Calculated properties

Zn₃S₂Se in P6₃mc, hexagonal, at 4 GPa
functional: HSE06
calculated E_g: 3.06 eV